Q: What does r2SCAN give for Al replacing Hf next to Zr replacing Hf in m-HfO2?
A: The E_rel (lowest found at r = 4.54 Å, q = -1, zero at the nearest pair) is 0.03 eV.

Q: What does r2SCAN give for As on N's site next to Be on Ga's site in wurtzite GaN (P63mc) (remark: As_N–Be_Ga can rearrange into a lower defect)?
A: The E_rel (lowest found at r = 3.23 Å, q = -1, zero at the nearest pair) is 0.65 eV, the E_rel (lowest found at r = 3.73 Å, q = -1, zero at the nearest pair) is 0.52 eV, the E_rel (lowest found at r = 3.74 Å, q = -1, zero at the nearest pair) is 0.48 eV and the E_rel (lowest found at r = 4.54 Å, q = -1, zero at the nearest pair) is 0.35 eV.

Task: estimate the r2SCAN result for Al replacing Zr next to Sc replacing Zr in monoclinic ZrO2 (P2_1/c).
Answer: E_rel (lowest found at r = 4.56 Å, q = -2, zero at the nearest pair) 0.03 eV